According to PET-OMat-S (machine-learned potential), the (001) surface of RbFeS2 (C2/c) (9.5 Å film) has a surface energy σ of 0.39 J m⁻².
At the GGA-PBE level, an Al$_{2}$GaInS$_{6}$(010) slab (Cm, No. 8) (7.4 Å slab) (remark: doubtful: it includes the strain energy of another functional's geometry) shows a surface energy σ of 0.47 J m⁻².
At the SevenNet-l3i5 (machine-learned potential) level, a tetragonal GeO$_{2}$(001) slab (5.8 Å slab) shows a surface energy σ of 0.92 J m⁻².
According to r2SCAN meta-GGA, a Cr$_{2}$In(100) slab (I4/mmm, No. 139) (9.0 Å slab) has a surface energy σ of 1.86 J m⁻².
At the DFT-LDA level, a 15R-SZn(11$\bar{2}$0) slab (3.8 Å slab) (remark: doubtful: it includes the strain energy of another functional's geometry) shows a surface energy σ of 0.50 J m⁻².
At the PET-MAD-S 1.6 (machine-learned potential) level, a FeB-type SiTi(100) slab (Pnma, No. 62) (9.8 Å slab) shows a surface energy σ of 2.66 J m⁻².
According to MACE-MPA-0 (machine-learned potential), a MoN$_{2}$Nb(11$\bar{2}$0) slab (P6$_{3}$/mmc, No. 194) (4.4 Å slab) has a surface energy σ of 2.18 J m⁻².
At the r2SCAN+rVV10 level, an Al$_{4}$NiZn(100) slab (I422, No. 97) (15.1 Å slab) (remark: doubtful: it includes the strain energy of another functional's geometry) shows a surface energy σ of 1.38 J m⁻².
At the RPBE level, a CGe$_{5}$(100) slab (Imm2, No. 44) (3.8 Å slab) (remark: doubtful: it includes the strain energy of another functional's geometry) shows a surface energy σ of 0.53 J m⁻².
In experiments on CHf (phase not stated), the mean surface energy is 1.825 J/m² (1773 K, multiphase equilibrium). According to GGA-PBEsol, a zinc-blende CHf(110) slab (8.9 Å slab) (remark: doubtful: it includes the strain energy of another functional's geometry) has a surface energy σ of 2.12 J m⁻².
At the PET-MAD-S 1.6 (machine-learned potential) level, an AgAlS$_{2}$(11$\bar{2}$0) slab (P3m1, No. 156) (8.7 Å slab) shows a surface energy σ of 0.41 J m⁻².
According to PET-MAD-S 1.6 (machine-learned potential), the (010) surface of TaNbSe3 (P21/m) (6.9 Å film) has a surface energy σ of 0.82 J m⁻².
According to GGA-PBE, a NaCl-type LuN(001) slab (14.3 Å slab) has a surface energy σ of 1.15 J m⁻².
According to GGA-PBEsol, a Co$_{2}$NiSi$_{6}$(100) slab (I4/mmm, No. 139) (5.7 Å slab) (remark: doubtful: it includes the strain energy of another functional's geometry) has a surface energy σ of 1.90 J m⁻².
At the PET-OMat-S (machine-learned potential) level, a Ga$_{3}$Ta$_{2}$(100) slab (P4/m, No. 83) (9.5 Å slab) shows a surface energy σ of 1.43 J m⁻².
At the GGA-PBEsol level, a Ca$_{4}$Sb$_{2}$Se(11$\bar{2}$0) slab (P$\bar{6}$m2, No. 187) (5.0 Å slab) shows a surface energy σ of 0.51 J m⁻².
At the GGA-PBE level, a N$_{4}$NbTiZr$_{2}$(010) slab (C2/m, No. 12) (6.3 Å slab) shows a surface energy σ of 2.46 J m⁻².
According to optB88-vdW, an ilmenite NaO$_{3}$Sb(11$\bar{2}$0) slab (R$\bar{3}$, No. 148) (10.7 Å slab) (remark: doubtful: it includes the strain energy of another functional's geometry) has a surface energy σ of 1.13 J m⁻².
According to MACE-MPA-0 (machine-learned potential), a Ga$_{3}$Pt$_{2}$(0001) slab (P$\bar{3}$m1, No. 164) (5.2 Å slab) has a surface energy σ of 0.83 J m⁻².
According to PET-OMat-S (machine-learned potential), the (100) surface of BaNbMnAs2 (I-4m2) (6.0 Å film) has a surface energy σ of 1.04 J m⁻².
According to GGA-PBE, the (100) surface of ScNbB2 (Pmn21) (9.5 Å film) has a surface energy σ of 2.50 J m⁻².
According to GGA-PBE, a L10 GaMn(101) slab (6.5 Å slab) has a surface energy σ of 1.29 J m⁻².
According to PET-MAD-S 1.6 (machine-learned potential), a NbP(110) slab (I4$_{1}$md, No. 109) (8.2 Å slab) has a surface energy σ of 2.22 J m⁻².
According to PET-OMat-S (machine-learned potential), the (110) surface of zinc-blende CdS (F-43m) (12.5 Å film) has a surface energy σ of 0.35 J m⁻².
According to GGA-PBEsol, an AlCu(11$\bar{2}$0) slab (P$\bar{6}$m2, No. 187) (13.8 Å slab) (remark: doubtful: the k-mesh, or the interpolation on it, may be too coarse) has a surface energy σ of 1.23 J m⁻².
According to r2SCAN meta-GGA, the (11-20) surface of Mo2N (R-3m) (4.4 Å film) (remark: doubtful: it includes the strain energy of another functional's geometry) has a surface energy σ of 2.85 J m⁻².
According to GGA-PBEsol, the (110) surface of MgTaN2 (P4/mmm) (4.4 Å film) has a surface energy σ of 1.34 J m⁻².
At the PET-OMat-S (machine-learned potential) level, the (110) surface of TiVSi4 (F222) (6.1 Å film) shows a surface energy σ of 2.32 J m⁻².
At the GGA-PBE level, a LiMnS$_{2}$(11$\bar{2}$0) slab (R$\bar{3}$m, No. 166) (5.3 Å slab) (remark: not the ground state) shows a surface energy σ of 0.59 J m⁻².
According to SevenNet-0 (machine-learned potential), the (001) surface of reidite (ZrSiO4) (I41/a) (5.3 Å film) has a surface energy σ of 0.79 J m⁻².
According to GGA-PBEsol, a Ge$_{2}$NiPd$_{2}$Ru(001) slab (P$\bar{4}$m2, No. 115) (19.5 Å slab) (remark: doubtful: it includes the strain energy of another functional's geometry) has a surface energy σ of 1.38 J m⁻².
At the PET-OMAD-S (machine-learned potential) level, a La$_{3}$Sc(100) slab (Imm2, No. 44) (3.6 Å slab) shows a surface energy σ of 0.97 J m⁻².